Simulation summary

We ran PBEsol + Boltzmann transport with a constant relaxation time on CaNiIn$_2$ in Cmcm (relaxed using the r2SCAN functional, a the shortest axis and b the longest) (remark: the same calculation in r2SCAN missed its lab check on Hall coefficients for a constant mean free path; a component's sign depends on the scattering that is assumed) and found that its ordinary low-field Hall coefficient R$_H$ for B ∥ a at 295 K (negative for electrons) is 0.295 ×10⁻¹⁰ m³/C, its ordinary Hall effect (OHE) coefficient in a weak b-axis magnetic field at 295 K (negative for electrons) is 2.76 ×10⁻¹⁰ m³/C, its R$_H$ (ordinary, B → 0, B ∥ c, T = 295 K, negative if electron-like) is -0.116 ×10⁻¹⁰ m³/C and its direction-averaged ordinary low-field Hall coefficient R$_H$ at 295 K (negative for electrons) is 0.978 ×10⁻¹⁰ m³/C. We ran LAK + Boltzmann transport with a constant relaxation time on RhGa$_3$ in Cmcm (relaxed using the r2SCAN functional, a the shortest axis and b the longest) (remark: the same calculation in r2SCAN missed its lab check on Hall coefficients for a constant mean free path) and found that its ordinary low-field Hall coefficient R$_H$ for B ∥ a at 295 K (negative for electrons) is 4.59 ×10⁻¹⁰ m³/C, its ordinary Hall effect (OHE) coefficient in a weak b-axis magnetic field at 295 K (negative for electrons) is 2.85 ×10⁻¹⁰ m³/C, its R$_H$ (ordinary, B → 0, B ∥ c, T = 295 K, negative if electron-like) is 1.60 ×10⁻¹⁰ m³/C and its direction-averaged ordinary low-field Hall coefficient R$_H$ at 295 K (negative for electrons) is 3.01 ×10⁻¹⁰ m³/C. We ran r²SCAN + Boltzmann transport with a constant mean free path on Rh$_3$InPbS$_2$ in R$\bar{3}$m (structure optimized with r2SCAN) (remark: this method missed its lab check; a component's sign depends on the scattering that is assumed; the bands' parts of the mean Hall coefficient nearly cancel, so unequal scattering could change even its sign; so anisotropic that a polycrystal's value can lie far from the mean) and found that its ordinary low-field Hall coefficient R$_H$ for B ∥ a at 295 K (negative for electrons) is 22.2 ×10⁻¹⁰ m³/C, its R$_H$ (ordinary, B → 0, B ∥ c, T = 295 K, negative if electron-like) is -16.4 ×10⁻¹⁰ m³/C and its direction-averaged ordinary low-field Hall coefficient R$_H$ at 295 K (negative for electrons) is 9.35 ×10⁻¹⁰ m³/C. We ran r²SCAN + Boltzmann transport with a constant relaxation time on Ca$_3$Ag$_2$Al$_7$ in R$\bar{3}$m (structure optimized with r2SCAN) (remark: this method missed its lab check on Hall coefficients for a constant mean free path; the mean Hall coefficient's sign depends on the scattering that is assumed) and found that its ordinary low-field Hall coefficient R$_H$ for B ∥ a at 295 K (negative for electrons) is -0.775 ×10⁻¹⁰ m³/C, its R$_H$ (ordinary, B → 0, B ∥ c, T = 295 K, negative if electron-like) is 2.13 ×10⁻¹⁰ m³/C and its direction-averaged ordinary low-field Hall coefficient R$_H$ at 295 K (negative for electrons) is 0.194 ×10⁻¹⁰ m³/C. When Ti$_2$Cd in I4/mmm (structure optimized with r2SCAN) is calculated with HSE06 + Boltzmann transport with a constant relaxation time (remark: the same calculation in r2SCAN missed its lab check on Hall coefficients for a constant mean free path; a component's sign depends on the scattering that is assumed), the ordinary low-field Hall coefficient R$_H$ for B ∥ a at 295 K (negative for electrons) is 13.0 ×10⁻¹⁰ m³/C, the R$_H$ (ordinary, B → 0, B ∥ c, T = 295 K, negative if electron-like) is 2.58 ×10⁻¹⁰ m³/C and the direction-averaged ordinary low-field Hall coefficient R$_H$ at 295 K (negative for electrons) is 9.55 ×10⁻¹⁰ m³/C. When Li$_2$AgIn in F$\bar{4}$3m (structure optimized with r2SCAN) is calculated with PBEsol + Boltzmann transport with a constant mean free path (remark: the same calculation in r2SCAN missed its lab check), the ordinary R$_H$ (295 K, B → 0) is 0.659 ×10⁻¹⁰ m³/C. We ran r²SCAN + Boltzmann transport with a constant mean free path on HfCoAs in Pnma (after r2SCAN structural relaxation, unit cell with b < a < c) (remark: this method missed its lab check; its Fermi surface is small, so slight doping could change this greatly; the bands' parts of the mean Hall coefficient nearly cancel, so unequal scattering could change even its sign) and found that its ordinary low-field Hall coefficient R$_H$ for B ∥ a at 295 K (negative for electrons) is -247 ×10⁻¹⁰ m³/C, its ordinary Hall effect (OHE) coefficient in a weak b-axis magnetic field at 295 K (negative for electrons) is -2.88 ×10⁻¹⁰ m³/C, its R$_H$ (ordinary, B → 0, B ∥ c, T = 295 K, negative if electron-like) is 182 ×10⁻¹⁰ m³/C and its direction-averaged ordinary low-field Hall coefficient R$_H$ at 295 K (negative for electrons) is -22.7 ×10⁻¹⁰ m³/C. We ran r²SCAN + Boltzmann transport with a constant mean free path on cubic CsHgCl3 in Pm-3m (r2SCAN structure) (remark: this method missed its lab check; without dispersion, so weakly bound layers or chains may lie too far apart; its Fermi surface is small, so slight doping could change this greatly; it has a gap, or nearly one, in some functional, so may be no metal; may not be converged; the bands' parts of the mean Hall coefficient nearly cancel, so unequal scattering could change even its sign) and found that its ordinary R$_H$ (295 K, B → 0) is -21.1 ×10⁻¹⁰ m³/C. When Hf$_2$Pd$_2$In in P4/mbm (structure optimized with r2SCAN) is calculated with r²SCAN + SOC + Boltzmann transport with a constant relaxation time (remark: the same calculation in r2SCAN missed its lab check on Hall coefficients for a constant mean free path; so anisotropic that a polycrystal's value can lie far from the mean), the ordinary low-field Hall coefficient R$_H$ for B ∥ a at 295 K (negative for electrons) is 2.71 ×10⁻¹⁰ m³/C, the R$_H$ (ordinary, B → 0, B ∥ c, T = 295 K, negative if electron-like) is 9.33 ×10⁻¹⁰ m³/C and the direction-averaged ordinary low-field Hall coefficient R$_H$ at 295 K (negative for electrons) is 4.92 ×10⁻¹⁰ m³/C. We ran LAK + Boltzmann transport with a constant relaxation time on Sc$_3$OsC$_4$ in Immm (relaxed using the r2SCAN functional, a the shortest axis and c the longest) (remark: the same calculation in r2SCAN missed its lab check on Hall coefficients for a constant mean free path; the mean Hall coefficient's sign depends on the scattering that is assumed; so anisotropic that a polycrystal's value can lie far from the mean) and found that its ordinary low-field Hall coefficient R$_H$ for B ∥ a at 295 K (negative for electrons) is -2.20 ×10⁻¹⁰ m³/C, its ordinary Hall effect (OHE) coefficient in a weak b-axis magnetic field at 295 K (negative for electrons) is 4.11 ×10⁻¹⁰ m³/C, its R$_H$ (ordinary, B → 0, B ∥ c, T = 295 K, negative if electron-like) is -0.557 ×10⁻¹⁰ m³/C and its direction-averaged ordinary low-field Hall coefficient R$_H$ at 295 K (negative for electrons) is 0.452 ×10⁻¹⁰ m³/C. We ran LAK + Boltzmann transport with a constant relaxation time on Lu3Pt4 in R-3 (r2SCAN structure) (remark: the same calculation in r2SCAN missed its lab check on Hall coefficients for a constant mean free path; the mean Hall coefficient's sign depends on the scattering that is assumed) and found that its ordinary low-field Hall coefficient R$_H$ for B ∥ a at 295 K (negative for electrons) is -0.365 ×10⁻¹⁰ m³/C, its R$_H$ (ordinary, B → 0, B ∥ c, T = 295 K, negative if electron-like) is -3.65 ×10⁻¹⁰ m³/C and its direction-averaged ordinary low-field Hall coefficient R$_H$ at 295 K (negative for electrons) is -1.46 ×10⁻¹⁰ m³/C. We ran r²SCAN + SOC + Boltzmann transport with a constant mean free path on T1-Mo$_5$Si$_3$ (structure optimized with r2SCAN) (remark: the same calculation in r2SCAN missed its lab check) and found that its ordinary low-field Hall coefficient R$_H$ for B ∥ a at 295 K (negative for electrons) is -2.79 ×10⁻¹⁰ m³/C, its R$_H$ (ordinary, B → 0, B ∥ c, T = 295 K, negative if electron-like) is 0.961 ×10⁻¹⁰ m³/C and its direction-averaged ordinary low-field Hall coefficient R$_H$ at 295 K (negative for electrons) is -1.54 ×10⁻¹⁰ m³/C.